Computed values

low-density a-InGaZnO₄ (ρ = 5.24 g/cm³), O atom (of those within 4 Å) whose 1s level changes most at an O vacancy (charge 0) by r²SCAN with a full core hole (remark: such values missed their lab check; a learned potential made the glass; some sites include a lasting rearrangement of the glass) -> shift of the centroid of the O K-edge absorption (relative to the same atom without the defect, mean over 17 sites) 0.05 eV, shift of the centroid of the O K-edge absorption (relative to the same atom without the defect, lowest of 17 sites) -0.27 eV, shift of the centroid of the O K-edge absorption (relative to the same atom without the defect, highest of 17 sites) 0.50 eV, scatter (1σ) of the shift of the centroid of the O K-edge absorption (over 17 sites) 0.23 eV, shift of the centroid of the O K-edge absorption (relative to the same atom without the defect, mean over the 4 sites where it's bonded to 1 In and 2 Ga) 0.23 eV, shift of the centroid of the O K-edge absorption (relative to the same atom without the defect, mean over the 3 sites where it's bonded to 1 In, 1 Ga and 1 Zn) 0.00 eV